Calculated properties

crystal & space group & case & method & remark & result \\
\hline
Ti at the Σ5 (210)[001] symmetric tilt boundary in body-centred cubic W & - & substitutional solute on the W site, 1.11 atoms nm⁻² & PBEsol + SOC + Landauer transport & the same calculation in r2SCAN missed its lab check on pure metals' clean boundaries; may not be converged & specific resistance added to the clean boundary's 0.060 fΩ m²; specific resistance 1.65 fΩ m²; mean electron reflection probability 56.6 %; Landauer conductance per area 0.3436 ×10¹⁵ S/m² \\
the reaction NH2NH* → NH2N* + H* on Rh(100) & - & - & optB88-vdW//rev-vdW-DF2 & not checked against measurements & reaction energy (each species adsorbed separately) 0.04 eV \\
2H-WS2 & P63/mmc & vacancy of W, net spin 2 μB at charge -2 and 1 μB at charge -3 & HSE06 & the spin is unsure; an unsure charge correction & mass-weighted displacement ΔQ between the charge states (-2/-3) 1.43 amu^½ Å; largest displacement of an atom between the charge states (-2/-3) 0.06 Å \\
the reaction Ti(N(CH3)2)2Cl2* → Ti(CH3NCH2)(N(CH3)2)Cl2* + H* on Al-terminated Al3Ti(110) precovered with 17.1 H per nm² & - & 1.4 nm² cell & harmonic transition-state theory on optB88-vdW//rev-vdW-DF2 & the same calculation in rev-vdW-DF2 missed its lab check on clean surfaces' barriers; the layer rearranges into a higher form than its reference, and a lower one may exist; the barrier may be far too high, as the path may not begin at the reactant's lowest pose; the search may have missed a lower arrangement of the layer; the barrier may be too low, as DFT didn't follow the whole path; may be too fast, as any rise to the separated fragments isn't counted & log10 of the forward rate constant in s⁻¹ (200 °C) -0.1; log10 of the forward rate constant in s⁻¹ (300 °C) 2.1; log10 of the forward rate constant in s⁻¹ (400 °C) 3.7 \\
sinoite (Si$_2$N$_2$O) & - & Mn$_\text{Si}$ defect, charge 0, spin 3/2, about C1 symmetry, nucleus: Mn with 1 O at 1.77 Å and 3 N at 1.81 to 1.84 Å, part of the defect and with the most spin & PBEsol on HSE06 geometries & transition-metal guests' couplings missed their lab check; the orbital term is left out, and may be large & isotropic ⁵⁵Mn hyperfine coupling a -89.5 MHz; axial ⁵⁵Mn hyperfine coupling b (A∥ = a + 2b) -20.8 MHz \\
gaseous Ru(CO)(N2) & - & name: carbonyl(dinitrogen)ruthenium & binary-encounter-Bethe (BEB) theory on G0W0 levels//ωB97X-D3(BJ) & not checked against measurements & total electron-impact ionization cross section at 8 eV 0.116 Å²; total electron-impact ionization cross section at 10 eV 1.14 Å²; total electron-impact ionization cross section at 12 eV 2.25 Å²; total electron-impact ionization cross section at 15 eV 3.66 Å²; total electron-impact ionization cross section at 20 eV 6.18 Å²; total electron-impact ionization cross section at 30 eV 9.88 Å² \\
a shorted capacitor of polar (Pca21) ZrO2 (001) between Ti-ended TiB2(0001) electrodes & - & 8 cation planes thick, AlB2-type TiB2 strained to fit the film, abrupt single-domain model, polarization counted from cubic fluorite, planes counted from the interface that the polarization points away from & r²SCAN+rVV10 & not checked against measurements; the film became distorted at an interface & mean cation Bader charge in cation plane 7 2.54 e; mean cation Bader charge in cation plane 8 1.99 e \\
Ru & P6$_3$/mmc, no. 194 & cleavage along a (0001) plane doped with Ga at Ru sites, Ga areal density 3.95 nm⁻², i.e. 1 per 4 in-plane primitive cells, uncharged cell, interlayer spacing 2.13 Å at the cut & PBEsol on rescaled r²SCAN geometries & not checked against measurements; may be of another magnetic state & change in the rigid work of separation per Ga atom (from the pure crystal's) -1.40 eV; peak traction (in rigid separation, estimated at r2SCAN's peak opening) 36.8 GPa; relative change in the peak traction (from the pure crystal's, estimated at r2SCAN's peak opening) -12.7 % \\
non-crystalline In-Zn oxide of metal composition In:Zn = 5:1 & - & O atom (bonded to 3 In; 2.80 Å from the defect) at interstitial H (charge -1; as H on metal; nearest metals Zn at 1.8 Å, In at 2.0 Å, In at 3.3 Å, In at 3.3 Å and In at 3.4 Å) & LAK on r²SCAN geometries & such values missed their lab check; a learned potential made the glass; usually not the lowest form at this charge; the sign means little, as η is near 1 & quadrupole coupling C_Q of ¹⁷O -4.18 MHz \\
non-crystalline In–Ga–Zn oxide with [In]:[Ga]:[Zn] = 1:4:1 & - & O atom (neighbours Ga at 1.90 Å (which has 4 O), Ga at 1.92 Å (4 O), In at 2.08 Å (4 O); 2.44 Å from the defect) at an O vacancy (charge 0; the missing O was bonded to 3 Ga; nearest metals Ga at 1.4 Å, Ga at 1.7 Å, Ga at 2.0 Å, Ga at 3.3 Å and Ga at 3.7 Å) & r²SCAN & not checked against measurements; a learned potential made the glass; includes a lasting rearrangement of the glass; with the core hole its sign may differ & initial-state O 1s binding-energy shift (relative to its element's mean in the defect-free film) 0.69 eV; initial-state O 1s binding-energy shift (relative to the same atom without the defect) 0.99 eV \\
Si(100)-(2×1), with one H on each dimer atom & - & reaction Si-H* + V(NMe2)4 → Si-V(NMe2)3* + HNMe2 (ligand exchange on a hydrogen-ended surface), 1.18 nm² cell & RPBE//r²SCAN+rVV10 & not checked against measurements; a lower path may exist & activation barrier (from the adsorbed state) 0.72 eV; transition-state energy (relative to the separated reactants) 1.36 eV; reverse barrier (from the adsorbed products) -0.39 eV; overall barrier (largest rise from any state to a later one, desorption included) 1.75 eV \\
non-crystalline In–Ga–Zn oxide with [In]:[Ga]:[Zn] = 1:2:1 & - & O atom (bonded to 1 In, 1 Ga and 2 Zn; 2.78 Å from the defect) at an O vacancy holding one H (charge -1; as H on metal; the missing O was bonded to 1 In, 1 Ga and 1 Zn; nearest metals In at 1.6 Å, Zn at 1.9 Å, Ga at 2.1 Å, Ga at 3.1 Å and Ga at 3.3 Å) & r²SCAN & such values missed their lab check; a learned potential made the glass; it may ionize in a larger cell; metals trap two of the electrons, and in HSE06 such forms are almost never as stable as charge +1; includes a lasting rearrangement of the glass & quadrupole coupling C_Q of ¹⁷O 3.38 MHz; field-gradient asymmetry η 0.40 \\
monoclinic HfO2 & P21/c & Al on Hf's site next to Al on Hf's site, net spin 1 μB at charge -1 and 0 μB at charge -2, in a metastable form at charge -2 & HSE06 & one charge is never the lowest (negative U); the host also self-traps holes; such energies were too low in their lab check & vertical photoionization energy (hole release from charge -1) 3.21 eV \\
the reaction Ta(CH3)Cl2* → Ta(CH3)Cl* + Cl* on N-terminated ε-TaN(10-11) & - & - & RPBE//rev-vdW-DF2 & this method puts whole depositions too far uphill & reaction energy (each species adsorbed separately) -0.56 eV \\
HfZrO4 & Cmmm & Co on Hf's site & HSE06 & less sure for a partly filled d or f shell; a charge may not be stable; the carriers may be the host's own; the host's gap may be too narrow; this method missed its lab check & transition level above valence band (+3/+2) 0.27 eV; transition level below conduction band (+3/+2) 5.09 eV \\
c-BN & - & C$_\text{N}$–C$_\text{B}$ complex, charge +1, spin 1/2, about Cs symmetry, nucleus: N with 1 C at 1.52 Å and 3 B at 1.58 to 1.60 Å, 2.43 Å from the atom with the most spin & PBEsol on HSE06 geometries & - & isotropic ¹⁴N hyperfine coupling a 1.52 MHz; axial ¹⁴N hyperfine coupling b (A∥ = a + 2b) 1.45 MHz; quadrupole coupling eQVzz/h of ¹⁴N 2.57 MHz; net spin on the atom (in its Voronoi cell) 0.022 electrons \\
protolytic elimination of HBr from Sc(OH)$_2$Br + H$_2$O to form Sc(OH)$_3$ in the gas phase & - & - & collision-limit rate theory on PW6B95-D3(BJ)//ωB97X-D3(BJ) & the same calculation in ωB97M-V missed its lab check on rates; no saddle was found, and the real rate may be far lower; a structure keeps a stray imaginary mode & log10 of an upper bound on the rate constant in cm³ molecule⁻¹ s⁻¹ (100 °C, high-pressure limit) -17.1; log10 of an upper bound on the rate constant in cm³ molecule⁻¹ s⁻¹ (200 °C, high-pressure limit) -15.4; log10 of an upper bound on the rate constant in cm³ molecule⁻¹ s⁻¹ (300 °C, high-pressure limit) -14.3; log10 of an upper bound on the rate constant in cm³ molecule⁻¹ s⁻¹ (400 °C, high-pressure limit) -13.5 \\
gas-phase dissociation HNsBu2 → CH3CHNHCH(CH3)CH2CH3 + C2H5 & - & parent molecule: di-sec-butylamine & CCSD(T)//ωB97X-D3(BJ) & not checked against measurements & bond dissociation energy at 0 K 3.40 eV \\
non-crystalline In-Zn oxide of metal composition In:Zn = 2:1 & - & O atom (neighbours Zn at 2.07 Å (which has 4 O), In at 2.14 Å (6 O), In at 2.18 Å (5 O), In at 2.25 Å (5 O)), quenched structure 3, no defects & LAK ΔSCF on r²SCAN geometries & not checked against measurements; a learned potential made the glass & core-level O 1s binding-energy shift (relative to its element's mean in the defect-free film) 0.36 eV \\
non-crystalline In–Ga–Zn oxide with [In]:[Ga]:[Zn] = 1:1:2 & - & Ga atom (bonded to 4 O; 3.60 Å from the defect) at an O vacancy with one H 4.8 Å away (charge -1; as H on metal; the missing O was bonded to 1 In and 2 Zn; the metals nearest to the vacant site are In at 1.4 Å, Zn at 2.0 Å, Zn at 2.5 Å, Zn at 3.1 Å and Zn at 3.3 Å) & HSE06 on r²SCAN geometries & such values missed their lab check; a learned potential made the glass; metals trap two of the electrons, and in HSE06 such forms are almost never as stable as charge +1 & quadrupole coupling C_Q of ⁷¹Ga 28.3 MHz \\
PtAl$_2$ & Fm$\bar{3}$m, no. 225 & Na diffusion by exchange with a vacancy, substitutional on the Al site, paired with V_Al & r²SCAN & - & Bader charge of Na (in the lowest state) 0.78 e; magnetic moment of Na (in the lowest state) 0 μB; relaxation volume (in the lowest state) 2.4 Å³; shortest Na-Pt distance (in the lowest state) 2.62 Å; shortest Na-Al distance (in the lowest state) 3.04 Å \\
wurtzite AlN & P63mc & Ge on Al's site next to interstitial H, charge +1, spin 1/2, about Cs symmetry, nucleus: N with 4 Al at 1.89 to 1.93 Å and 1 H at 2.10 Å, 2.1 Å from the atom with the most spin & HSE06 & this charge is never the stable one & net p spin on the atom (in its PAW sphere) 0.047 electrons \\
interstitial O near the a-HfO$_2$/a-InGaZn$_4$O$_7$ interface & - & on the a-InGaZn$_4$O$_7$ side, 1.0 Å from interface 2, bonds: 2 O at charge +2, 2 Hf and 1 Zn at charge -2 & HISS & one site in one model; the glass itself may hold the carrier; includes a wider rearrangement of the stack; the defect moves or rebonds away from this site; not converged with the cell's size; its depth differs with its charge; the same calculation in HSE06 missed its lab check & transition level above valence band of amorphous InGaZn4O7 (0/-2) 2.52 eV \\
reduced-density amorphous InGaZnO$_4$ (ρ = 5.53 g cm⁻³) & - & In atom (with a share of the trapped electrons; neighbours O at 2.17, 2.22 and 2.22 Å; nearest metal Zn at 3.07 Å; 1.48 Å from the defect) at an O vacancy with one H 2.6 Å away (charge -1; as H on metal; the missing O was bonded to 2 In and 1 Zn; the metals nearest to the vacant site are In at 1.5 Å, In at 1.9 Å, Zn at 3.3 Å, Zn at 3.4 Å and Zn at 3.5 Å) & r²SCAN ΔSCF & not checked against measurements; a learned potential made the glass; the structure isn't a minimum in HSE06; metals trap two of the electrons, and in HSE06 such forms are almost never as stable as charge +1; without the cell's charged background, about 0.2 eV higher per unit of positive charge & core-level In 3d binding-energy shift (relative to its element's mean in the defect-free film) -0.06 eV \\
polar Pca2₁ phase of Hf$_{0.5}$Zr$_{0.5}$O$_2$ with 6.25 cat.% Ga and 6.25 cat.% P & - & σ = 0, Hf$_{14}$Zr$_{14}$Ga$_2$P$_2$O$_{64}$ SQS (one configuration), monodomain, direction 1 = longest axis, direction 3 = +P defined from the fluorite structure & r²SCAN+rVV10 & not checked against measurements & piezoelectric constant e31 -1.55 C/m²; piezoelectric constant e32 -1.51 C/m²; piezoelectric constant e15 -0.16 C/m²; piezoelectric constant e24 0.63 C/m² \\
perfect-lattice fcc Cu & - & stretched perpendicular to the (22$\bar{1}$) plane at 0 K, zero lateral and shear strain, smallest unit cell, which cannot slip, positive values tensile & r²SCAN & - & normal stress (at 18% strain) 22.3 GPa; normal stress (at 21% strain) 22.9 GPa; normal stress (at 24% strain) 23.1 GPa; normal stress (at 24.75% strain) 23.1 GPa; normal stress (at 25.5% strain) 23.0 GPa; normal stress (at 27% strain) 22.9 GPa \\
NiAl & Pm$\bar{3}$m, no. 221 & random distribution of Ti on the Al sublattice, Al-site fraction 6%, overall site fraction 2.8/100 & GGA-PBEsol & - & typical distance from Ti to the nearest Ti 4.49 Å; typical distance from Ti to the nearest Al 2.86 Å; typical distance from Ti to the nearest Ni 2.48 Å; typical distance from Al to the nearest Al 2.85 Å; typical distance from Al to the nearest Ni 2.47 Å; typical distance from Ni to the nearest Ni 2.85 Å \\
atomic C on the Ni/Si-terminated NiSi(010) surface & - & axes b < a < c, 1.7 C atoms/nm², most stable site & r²SCAN+rVV10 on rescaled rev-vdW-DF2 geometries & the same calculation in rev-vdW-DF2 missed its lab check on pure metals & adsorption energy (C taken from gaseous CH4 minus 2 H2, negative if exothermic) 1.83 eV \\
product complex of the vapor-phase ligand redistribution GeCl$_2$(CH$_3$)$_2$ + Al(CH$_3$)$_3$ → GeCl(CH$_3$)$_3$ + Al(CH$_3$)$_2$Cl & - & singlet spin state & ωB97X-D3(BJ) & - & entropy at 298 K and 1 bar relative to the separated reactants -166.0 J/(mol K); Cl-Al distance (additional bond between the two reactants) 2.45 Å; Cl-Al Mayer bond order (additional bond between the two reactants) 0.42; total Hirshfeld charge on the first reactant's atoms 0.05 e \\
C-type dysprosium oxide & - & substitutional Fe impurity at the Dy site, Wyckoff 8a site, 6-fold coordinated by O, mean neighbour distance 2.28 Å & HSE06 & less sure for a partly filled d or f shell; a charge may not be stable; the carriers may be the host's own; the host's gap may be too narrow; this method missed its lab check & transition level above valence band (+3/+2) 0.05 eV; transition level below conduction band (+3/+2) 5.41 eV \\
clean GaAs(111)A-2×2 & - & reaction Al(CH3)3(g) → Al(CH3)2* + CH3* (dissociative adsorption; Al(CH3)2 goes to the As atom and CH3 to the Ga atom) at two bonded surface atoms (bare Ga and bare As), 1.66 nm² cell & rev-vdW-DF2//r²SCAN+rVV10 & not checked against measurements & adsorption energy before reaction (negative if bound) -0.61 eV; reaction energy (from the separated reactants to the product) -0.98 eV \\
electrically neutral 180° domain boundary in a monolayer of GeSe in the SnS structure type & - & at -2% strain along the armchair axis with the other axis held, started between two rows, two walls per 6 cells & r²SCAN+rVV10 & not checked against measurements; the wall may be at a saddle, and functionals differ widely & wall energy (negative if stripes are preferred) 156.02 meV/Å; peak polar displacement between the walls as a share of the uniform layer's 1 \\